Computed values

Crystal & Space group & Method & Result \\
\hline
T2-MgAl2C2 & P-3m1, no. 164 & r²SCAN & effective mass of holes in the a–b plane 1.7 m_e; hole effective mass along c 0.28 m_e \\
Rb2PbThSe4 & P2/m, no. 10 & r2SCAN+rVV10 & m_h at 9° to [100] 0.40 m_e; hole effective mass along the b axis 1.1 m_e; hole effective mass m_h* at 9° from the (001) normal 2.4 m_e \\
BaLaSi4N7 & P6_3mc, no. 186 & r²SCAN & effective mass of holes in the a–b plane 5.0 m_e; hole effective mass along c 1.0 m_e \\
Li3TeI & P2_1/m, no. 11 & r2SCAN+rVV10 & hole effective mass along [100] 0.52 m_e; hole effective mass along the b axis 0.85 m_e \\